First-principles data

HSE06 hybrid DFT gives Mg2Rb2Si2O7 in P-31m, No. 162 a theoretical E_g of 6.91 eV. r2SCAN meta-GGA predicts that Bi2FeO6 in P21/m has a density ρ of 7.53 g cm⁻³, a formation energy with respect to competing phases of 74 meV atom⁻¹ and an atomisation energy per atom of 4.05 eV atom⁻¹. r²SCAN+U predicts that CoSr2Ge2O7 in P-421m, No. 113 has a formation enthalpy of -2.39 eV atom⁻¹. Boltzmann equation in r²SCAN gives CdHo2Te4 in Fd-3m, No. 227 a ratio of maximum to minimum directional lattice thermal conductivity at 300 K from the Boltzmann transport equation with the r2SCAN functional of 1.00, a lowest principal lattice thermal conductivity at 300 K from the phonon Boltzmann equation with r2SCAN force constants of 2.33 W/(m K), a mean relative phonon linewidth at 300 K (r2SCAN) of 1.8 % and a κ_l,avg (300 K, phonon BTE, r2SCAN) of 2.33 W/(m K). r²SCAN+rVV10 gives the (001) surface of Cs2Hf3Se6 in C2/m an electron work function of 1.75 eV. DFT (PBEsol) gives Bi2CoLu6 in P-62m, No. 189 a net magnetization of 0.00 μB per atom. r2SCAN meta-GGA predicts that InCa3N3 in P63/m, No. 176 has a theoretical E_g of 0.90 eV. Boltzmann equation in r²SCAN+rVV10 predicts that Hg2MgSe3 in Imm2, No. 44 has an average phonon broadening relative to mode frequency at 300 K from the BTE with the r2SCAN functional of 9.50 %. r²SCAN+rVV10 predicts that In2Ba4Te2S5 in P4/mbm, No. 127 has a shear modulus G of 22 GPa and a tensile modulus of 55 GPa. r²SCAN+D4 predicts that 1T-ZrSe2 in P-3m1 has a κ_lat along the highest-conductivity axis (T = 300 K, r2SCAN+rVV10) of 10.7 W/(m K). r²SCAN+rVV10 predicts that Ba8P5Br in I-4, No. 82 has a theoretical E_g of 1.39 eV. r²SCAN+rVV10 predicts that the (10-13) surface of GeSiTe3 in P-31m, No. 162 has an E_surf of 0.26 J/m2.